Calculated properties

Within HSE, N_O point defect close to the interface of amorphous Al$_2$O$_3$ on amorphous InGaZn$_4$O$_7$ (z = 6.4 Å into a-InGaZn$_4$O$_7$ (z = 0 at interface 1), bonding neighbors: 1 Ga, 1 In, 2 Zn) (remark: one site in one model; a metastable level; a nearby site is lower; a lower state of another sort isn't counted; includes a wider rearrangement of the stack; not converged with the cell's size; this method missed its lab check) is found to have a trap energy E$_T$ − E$_V$ for the +5/+3 transition, with respect to the a-InGaZn$_4$O$_7$ valence band of 1.40 eV.

Si on Hf's site next to interstitial Cu in monoclinic HfO2 in P21/c (charge +2, C1 symmetry) was studied in HSE06 at r2SCAN's lattice, where its shortest Si–O bond length at the defect equals 1.654 Å.

gaseous InCl3(PH3) (name: trichloro(phosphine)indium) was studied in binary-encounter-Bethe (BEB) theory on G0W0 levels//ωB97X-D3(BJ) (remark: this method missed its lab check), where its maximum total ionisation cross section by electron impact equals 19.0 Å².

gaseous InCl(OH2) (name: aquachloroindium) was studied in G0W0@ωB97X-D3(BJ)//ωB97X-D3(BJ), where its electron binding energy of occupied level 1, numbered downward from the highest with degenerate levels taken together equals 9.2 eV.

Y on Zr's site next to a vacancy of O in HfZrO4 in Pc (polar orthorhombic phase, Hf and Zr in alternate (001) planes, charge 0, spin 1/2, on the O site with 1 Hf and 2 Zr at a mean 2.11 Å, about C1 symmetry, nucleus: O with 2 Zr at 2.06 to 2.28 Å and 2 Hf at 2.13 to 2.25 Å, 5.48 Å from the atom with the most spin) was studied in HSE, where its ¹⁷O HFC principal value A$_{ii}$ (lowest in magnitude) equals -8.11 MHz, its oxygen-17 hyperfine interaction tensor eigenvalue with the middle absolute value equals -8.14 MHz, its principal component of A(¹⁷O) with the largest absolute value equals -13.1 MHz and its core-polarization contribution to the ¹⁷O isotropic hyperfine coupling constant equals 1.08 MHz.

Within r²SCAN, an O atom (bonded to 1 In and 2 Ga; 3.90 Å from the defect) at interstitial H (charge -1; as a hydroxyl; nearest metals Ga at 2.4 Å, In at 2.7 Å, Ga at 2.8 Å, Ga at 3.1 Å and Ga at 3.2 Å) in amorphous In-Ga oxide (In:Ga = 1:2) (remark: such values missed their lab check; a learned potential made the glass; metals trap two of the electrons, and in HSE06 such forms are almost never as stable as charge +1; includes a lasting rearrangement of the glass) is found to have a ¹⁷O NMR quadrupolar coupling parameter C_Q of 6.01 MHz and a quadrupolar asymmetry parameter η$_Q$ of 0.28.

An Os dopant on a Zn site in ZnO (charge +3, spin 1/2, about Cs symmetry, nucleus: Zn with 4 O at 1.95 to 2.08 Å, 3.43 Å from the atom with the most spin) was studied in PBEsol on HSE06 geometries (remark: the isotropic part lacks core polarization), where its isotropic hyperfine coupling constant of ⁶⁷Zn equals 11.6 MHz and its ⁶⁷Zn anisotropic hyperfine constant b (A∥ = a + 2b) equals 1.16 MHz.

An ordered monolayer of the phosphonic acid C7H9O3P (R-PO(OH)2 → RPO3H* + H*, R = benzyl, H* on a surface anion) on unmodified GaN (10-10) surface was studied in BEEF-vdW on rev-vdW-DF2 geometries (remark: not checked against measurements; a small difference, which magnifies errors; at one density or more, protons moved, so the layer isn't quite the equation's product), where its energy change per molecule added on taking the packing density from 2.43 to 3.04 per nm² (negative if energy is released) equals -5.1 eV and its energy change per molecule added on taking the packing density from 3.04 to 4.06 per nm² (negative if energy is released) equals -1.3 eV.

H diffusion into the Mo(100) surface (from the most stable adsorbed state of H to its most stable absorbed state at depth ≤ 2.15 Å, at 1.3 atoms/nm²) was studied in r2SCAN+rVV10 on rescaled rev-vdW-DF2 geometries (remark: the same calculation in rev-vdW-DF2 missed its lab check), where its overall activation barrier E$_a$ (not ZPE-corrected) equals 1.45 eV.

Within r²SCAN, a Mn dopant on a Si site in Si$_2$N$_2$O in Cmc2$_1$ (total magnetization (μB): 3 for q = 0, 4 for q = -1) (remark: this method missed its lab check) is found to have a (1-/0) CTL above the VBM of 1.97 eV and a (1-/0) CTL below the CBM of 3.66 eV.

Within r²SCAN, an O atom (bonded to 1 In, 2 Ga and 1 Zn; to 1 In, 1 Ga and 1 Zn without the defect; 3.60 Å from the defect) at an O vacancy holding two H (charge +2; as one H on metal and a hydroxyl; the missing O was bonded to 2 Ga and 2 Zn; nearest metals Zn at 1.5 Å, Ga at 1.9 Å, Zn at 2.2 Å, Ga at 2.3 Å and Ga at 3.3 Å) in amorphous In-Ga-Zn-O (In:Ga:Zn = 1:3:2) (remark: such values missed their lab check; a learned potential made the glass) is found to have a ¹⁷O NMR quadrupolar coupling parameter C_Q of -2.32 MHz and a quadrupolar asymmetry parameter η$_Q$ of 0.86.

Within HSE, a pair made of a Zn dopant on an Al site and a Zn dopant on an Al site in sapphire (Al$_2$O$_3$) (charge 0, spin 1, about Ci symmetry, nucleus: O with 4 Al at 1.87 to 2.01 Å, 2.59 Å from the atom with the most spin, mean of 2 alike) (remark: HSE06, which gave the structure, may spread the hole too far) is found to have an a$_{iso}$(¹⁷O) of -4.94 MHz, an A$_{dip}$(¹⁷O) (A∥ = A$_{iso}$ + 2A_dip) of -6.35 MHz, a ¹⁷O quadrupolar coupling constant C$_Q$ of 1.26 MHz, an electric field gradient asymmetry parameter of 0.83, a Voronoi atomic spin population ρ of 0.071 electrons and a s-orbital spin population in the atom's PAW sphere of 0.002 electrons.

Within rev-vdW-DF2, one Br-for-Al substitution 2.9 Å deep in NiAl(100) with Al termination (remark: this method missed its lab check on pure metals; run without spin, though it may be magnetic) is found to have a ΔE$_{seg}$ (this site minus the equivalent site at 5.7 Å depth) of -0.34 eV.

An O atom (bonded to 1 In, 1 Ga and 1 Zn; 3.60 Å from the defect) at an O vacancy (charge 0; the missing O was bonded to 1 In and 2 Ga; nearest metals Ga at 1.7 Å, Ga at 1.8 Å, In at 2.6 Å, In at 3.2 Å and Zn at 3.5 Å) in amorphous In-Ga-Zn-O (In:Ga:Zn = 2:3:1) was studied in LAK on r2SCAN geometries (remark: such values missed their lab check; a learned potential made the glass), where its ¹⁷O NMR quadrupolar coupling parameter C_Q equals 4.47 MHz.

MeOH adsorbed on bare diamond(100), with symmetric dimers (2×1) (molecular adsorption, coverage 0.99 nm⁻²) was studied in rev-vdW-DF2//r2SCAN+rVV10 (remark: the same calculation in r2SCAN+rVV10 missed its lab check; at best metastable, as a reacted form is lower in r2SCAN+rVV10), where its E$_{slab}$+ads − E$_{slab}$ − E$_{ads}$,free equals -0.35 eV.

a single W adatom on the Cu_0.75Au_0.25 top layer of Cu(100) was studied in r2SCAN+rVV10 (remark: a lower site may have been missed; functionals disagree on its spin; the added element's arrangement is assumed), where its minimum adatom–Cu distance at the TS of the lowest-barrier hop equals 2.41 Å, its Δz from the clean surface's topmost atom, at the saddle point of the hop with the lowest activation energy equals 1.81 Å, its q$_{Bader}$(TS), lowest-barrier hop equals 0.36 e and its absolute value of the Hirshfeld-projected spin moment on the adatom, easiest-hop TS equals 3.66 μ_B.

Within optB86b-vdW on r2SCAN geometries, vacancy-mediated Ca diffusion in RhSi in Pnma (substitutional on the Si site, paired with a Si vacancy, b < a < c setting) (remark: not checked against measurements; the host rearranges differently round the pair and the lone vacancy) is found to have a vacancy–solute binding energy, positive for attraction of 1.20 eV.

Within r²SCAN, a Ga atom (bonded to 4 O; 2.65 Å from the defect) at interstitial H (charge -1; as H on metal; nearest metals In at 1.7 Å, Ga at 2.6 Å, In at 2.8 Å, In at 3.0 Å and In at 3.4 Å) in amorphous In-Ga mixed oxide with a molar In-to-Ga ratio of 2:1 (remark: such values missed their lab check; a learned potential made the glass; usually not the lowest form at this charge; includes a lasting rearrangement of the glass) is found to have a nuclear quadrupole coupling constant C_Q of ⁷¹Ga of 13.0 MHz and a quadrupolar asymmetry parameter η$_Q$ of 0.57.

Within r²SCAN, In$_{\mathrm{i}}$ migration in bromellite (BeO) (path: the lowest for long-range travel, charge +1) (remark: a rival form or path lies close; not checked against measurements) is found to have an energy barrier to migration with the cell volume changed hydrostatically by -1.5% of 2.498 eV, an energy barrier to migration with the cell volume changed hydrostatically by +1.5% of 2.327 eV, a migration energy at -2% biaxial strain in the (001) plane of 2.349 eV, a diffusion barrier for the most favourable orientation under uniaxial [100] loading, strain -1% of 2.402 eV and a diffusion barrier for the most favourable orientation under uniaxial [100] loading, strain +1% of 2.419 eV.

Within r2SCAN on r2SCAN+rVV10 geometries, a C atom (in C7H10NZr; bonded to 3 H and N) of the adsorbed product of the step O-Zr(C5H5)(NMe2)2* → O-Zr(C5H5)(NMeCH2)* + HNMe2 (earlier: ZrCp(NMe2)3 binds at O-H and loses NMe2 as HNMe2) on OH-terminated m-ZrO$_2$(-111) (4.5 bridging OH nm⁻²) (adsorbate coverage of 0.75 per nm²) (remark: the product may have lower forms) is found to have a Bader effective charge of carbon in the ground state of 0.40 e, a final-state Bader charge of C, including the core-hole charge of -0.75 e and a number of electrons gained by the adsorbate on core-hole formation from Bader analysis, which overestimates the charge transfer of 0.18.

a free-standing (101) film of 6 cation layers cut from tetragonal (P42/nmc) HfO2 (indexed on a 3.6 × 3.6 × 5.2 Å cell, with 2 H2O taken up on each face, doped with 2 Al for Hf and 1 O vacancy per 45 Å² cell, dopants in the outermost cation layer at the face with the lower vacuum level before doping) was studied in LDA on r2SCAN+rVV10 geometries (remark: not checked against measurements; includes the doped film's leaving its phase; sensitive to the arrangement of H), where its Δ(ΔE$_{vac}$) on doping (higher minus lower vacuum-level face of the undoped film) equals 1.69 eV.

Within ωB97M-V/C-PCM//B3LYP-D4, the breaking of the Ta-O bond in a cluster model of Ta$_2$O$_5$, TaO(OH)$_2$-OTaO(OH)$_2$, on reaction with HF in the aqueous phase (extra explicit waters: 3, etchant: 1 M, path: new group binds to the metal first) (remark: this method missed its lab check; the change with temperature is unreliable; the metal has fewer neighbors than in many solids, so may react far more easily than its film; the metal may hold too few waters; ωB97M-V's barriers on metals are below measured ones; forms with a further bridge, which can be much lower, were left out) is found to have a log₁₀(k$_{TST}$/s⁻¹) per bond (80 °C, [etchant] = 1 M) of 1.1.

An O atom (bonded to 1 In and 2 Ga; to 3 Ga without the defect; 3.14 Å from the defect) at an O vacancy holding one H (charge +1; as H on metal; the missing O was bonded to 1 In and 2 Ga; nearest metals Ga at 1.8 Å, In at 2.3 Å, Ga at 3.0 Å, Ga at 3.6 Å and Ga at 3.7 Å) in amorphous In-Ga mixed oxide with a molar In-to-Ga ratio of 1:5 was studied in r²SCAN (remark: not checked against measurements; a learned potential made the glass; includes a lasting rearrangement of the glass; without the cell's charged background, about 0.2 eV higher per unit of positive charge; with the core hole its sign may differ), where its initial-state O 1s core-level binding energy shift relative to the O average in the defect-free film equals -0.48 eV and its O 1s BE shift (initial state only, same atom, defective minus pristine) equals -0.69 eV.

The etch step (*Ge)SiH2Cl + H2O(g) → *GeH + SiH2Cl(OH)(g) (H2O breaking the last Si-Ge back bond) on Ge(111), with one H on each top Ge atom (1.25 nm² cell) was studied in HSE06-D3(BJ)//r2SCAN+rVV10 with a CCSD(T) cluster correction (remark: r2SCAN+rVV10 missed its lab check on barriers), where its energy barrier from the adsorbed reactants to the transition state equals 1.33 eV, its transition-state energy relative to the separated reactants equals 1.18 eV, its reverse barrier height measured from the adsorbed product state equals 1.93 eV and its overall E$_a$ (max. rise from any state to a later one, incl. desorption) equals 1.33 eV.

Within r2SCAN+rVV10//rev-vdW-DF2, solid Ru(C9H5F3N3)2(CO)2 (C9H5F3N3 has SMILES FC(F)(F)c1cc(-c2ccccn2)[n-]n1) (molecular crystal, space group Pbca, 8 formula units per primitive cell) (remark: the same calculation in rev-vdW-DF2 missed its lab check on differences between like compounds) is found to have a static-lattice sublimation energy of 188.3 kJ/mol and a sublimation enthalpy at 298 K from the static energy with a −2RT correction of 183.3 kJ/mol.

Within r2SCAN ΔSCF, a Zn atom (neighbours O at 1.95, 1.98 and 2.02 Å; H at 1.62 Å; nearest metal Zn at 2.78 Å; 1.62 Å from the defect) at an O vacancy holding one H (charge -1; as H on metal; the missing O was bonded to 1 In and 2 Zn; nearest metals Zn at 1.7 Å, Zn at 1.9 Å, In at 2.1 Å, Zn at 3.3 Å and Zn at 3.5 Å) in amorphous In-Zn oxide (In:Zn = 1:1) (remark: not checked against measurements; a learned potential made the glass; it may ionize in a larger cell; metals trap two of the electrons, and in HSE06 such forms are almost never as stable as charge +1; without the cell's charged background, about 0.2 eV higher per unit of positive charge) is found to have a Zn 2p core-level binding energy shift relative to the Zn average in the defect-free film of 0.40 eV.

An O atom (bonded to 3 Ga and 1 Zn; 3.16 Å from the defect) at an O vacancy (charge 0; the missing O was bonded to 3 Ga; nearest metals Ga at 1.3 Å, Ga at 1.8 Å, Ga at 2.9 Å, Zn at 3.4 Å and Ga at 3.5 Å) in amorphous Ga-Zn mixed oxide with a molar Ga-to-Zn ratio of 2:1 was studied in HSE06 on r2SCAN geometries (remark: such values missed their lab check; a learned potential made the glass; includes a lasting rearrangement of the glass; the sign means little, as η is near 1), where its ¹⁷O NMR quadrupolar coupling parameter C_Q equals -2.70 MHz.

Sb on Te's site in ZnTe in F-43m (charge -1, no free-carrier scattering) was studied in r2SCAN + T-matrix and Boltzmann transport (remark: this method missed its lab check on dopants that give free carriers; the defect's scattering is probably a little low; the change in the bonds probably reaches beyond the atoms calculated), where its defect concentration at which κ$_{latt}$(300 K) is 10% below its defect-free value equals 2.5e+20 cm⁻³.

Within r2SCAN molecular dynamics, one impact of a neutral 5 eV F atom on pristine (100) facet of TiN (incident along the normal, aimed at a point 0.1 Å from the highest Ti atom, on a line that passes 0.10 Å from Ti 0.2 Å below the top and 0.10 Å from N 2.2 Å below the top, slab at 0 K) (remark: the total energy wasn't well conserved; one trajectory, not a mean) is found to have a kinetic energy of the retained atoms at the end of the 150 fs run of 2.16 eV, a potential energy change at the end of the simulation (150 fs) of 1.78 eV and an accumulated damping loss E$_{damp}$ to the surrounding solid at the last time step (t = 150 fs) of 0.51 eV.

Within RPBE ΔSCF on r2SCAN+rVV10 geometries, a C atom (bonded to H, N and 2 C; one of 2 alike) of intact adsorbed SiH3(NiPr2) on bare cubic TaN(100), distorted (coverage 0.65 per nm²) (remark: its lab check passed, but had no case like this; the thin slab distorts; the surface is metastable, as it has a lower form; the slab is probably too thin, so it may be 0.4 eV off; at best metastable, as a reacted form is lower; the hole is probably overscreened in this small cell) is found to have a binding energy of the C 1s photoemission line (zero at the Fermi level, calibrated using one measured line) of 286.58 eV.

An ordered monolayer of the carboxylic acid C12H25NO2 (R-COOH → RCOO* + ½ H2, R = 11-aminoundecyl) on (111) face of bare gold (molecules packed at 5.49 per nm², 2 to a cell) was studied in r2SCAN+rVV10 on rev-vdW-DF2 geometries (remark: this kind of calculation missed its lab check; such changes were mostly too negative; without the herringbone reconstruction), where its overlayer-induced change in work function ΔW equals -1.37 eV.

Within optB88-vdW//rev-vdW-DF2, the reaction Rh(CH2CHCH)* → Rh* + CH2CHCH* on Al/Rh-terminated RhAl(110) precovered with 11.9 Al per nm² (slab area 1.01 × 10⁻¹⁴ cm² per cell) (remark: the same calculation in rev-vdW-DF2 missed its lab check on clean surfaces' barriers; the saddle has no imaginary mode on a rigid slab; the surface itself rearranges) is found to have a reaction barrier measured from the adsorbed reactant of 0.37 eV and a reverse activation barrier from the separately adsorbed products of 0.82 eV.